DFT results

DFT (r2SCAN) predicts that ScCoGa2 (Cmcm) has a Ga 4p electron count per atom (filled states) of 2.4 and a band center ε_4p − EF of occupied Ga states of -3.20 eV. r2SCAN+U+rVV10 predicts that CsCu2TcBr8 (C2/m) has a Br 4p electron count per atom (filled states) of 5.4 and a DOS-weighted average of E − E_VBM over occupied Br 4p states of -2.44 eV. DFT (r2SCAN) gives LiSn3Sb(PO4)6 (R3) a Sb 5p electron count per atom (filled states) of 1.1, a DOS-weighted average of E − E_VBM over occupied Sb 5p states of -6.58 eV, a P 3p electron count per atom (filled states) of 1.0, a DOS-weighted average of E − E_VBM over occupied P 3p states of -4.94 eV, an O 2p electron count per atom (filled states) of 5.1 and a DOS-weighted average of E − E_VBM over occupied O 2p states of -2.60 eV. r2SCAN+rVV10 gives RbLiZrTe3 (P21/m) a Rb 4p electron count per atom (filled states) of 6.0, a DOS-weighted average of E − E_VBM over occupied Rb 4p states of -11.38 eV, a Zr 4d electron count per atom (filled states) of 2.7, a Te 5s electron count per atom (filled states) of 1.8, a DOS-weighted average of E − E_VBM over occupied Te 5s states of -10.48 eV and a Te 5p electron count per atom (filled states) of 4.8. DFT (r2SCAN) predicts that Ba2AuZn3Ga4 (P-4m2) has a Ba 5p electron count per atom (filled states) of 6.0, a band center ε_5p − EF of occupied Ba states of -13.36 eV, an Au 5d electron count per atom (filled states) of 9.6, a band center ε_5d − EF of occupied Au states of -4.82 eV, a Zn 3d electron count per atom (filled states) of 10 and a band center ε_3d − EF of occupied Zn states of -7.33 eV. DFT (r2SCAN) gives Pb2LaSbO6 (R-3) an O 2p electron count per atom (filled states) of 4.9 and a DOS-weighted average of E − E_VBM over occupied O 2p states of -2.05 eV. DFT (r2SCAN) predicts that YPtAl3 (P2_1/m) has an Y 4d electron count per atom (filled states) of 2.2, a band center ε_4d − EF of occupied Y states of -2.10 eV, a Pt 5d electron count per atom (filled states) of 9.0, a band center ε_5d − EF of occupied Pt states of -4.56 eV, an Al 3p electron count per atom (filled states) of 2.2 and a band center ε_3p − EF of occupied Al states of -3.53 eV. DFT (r2SCAN) gives Fe5Ga3Sn2 (Cmcm) a Fe 3d electron count per atom (filled states) of 6.8, a band center ε_3d − EF of occupied Fe states of -2.75 eV, a Ga 4s electron count per atom (filled states) of 1.2, a band center ε_4s − EF of occupied Ga states of -6.84 eV, a Ga 4p electron count per atom (filled states) of 2.3 and a band center ε_4p − EF of occupied Ga states of -3.83 eV. r2SCAN+U predicts that trititanium pentoxide (Ti3O5) (P2/c) has a Ti 3d electron count per atom (filled states) of 2.0, a DOS-weighted average of E − E_VBM over occupied Ti 3d states of -4.26 eV, an O 2p electron count per atom (filled states) of 5.0 and a DOS-weighted average of E − E_VBM over occupied O 2p states of -5.12 eV. DFT (r2SCAN) predicts that ruthenium diselenide (RuSe2) (Pnnm) has a Ru 4d electron count per atom (filled states) of 7.2, a DOS-weighted average of E − E_VBM over occupied Ru 4d states of -2.12 eV, a Se 4p electron count per atom (filled states) of 4.1 and a DOS-weighted average of E − E_VBM over occupied Se 4p states of -4.17 eV. r2SCAN+rVV10 predicts that Ga2SnBi2 (I4/mmm) has a Ga 4s electron count per atom (filled states) of 1.3, a band center ε_4s − EF of occupied Ga states of -5.53 eV, a Ga 4p electron count per atom (filled states) of 1.9, a band center ε_4p − EF of occupied Ga states of -3.84 eV, a Sn 5s electron count per atom (filled states) of 1.7 and a band center ε_5s − EF of occupied Sn states of -6.61 eV. r2SCAN+rVV10 predicts that KPbBiSe3 (P21/m) has a K 3p electron count per atom (filled states) of 6.0, a DOS-weighted average of E − E_VBM over occupied K 3p states of -13.42 eV, a Pb 6s electron count per atom (filled states) of 1.9, a DOS-weighted average of E − E_VBM over occupied Pb 6s states of -6.95 eV, a Pb 6p electron count per atom (filled states) of 1.6 and a Bi 6s electron count per atom (filled states) of 2.0.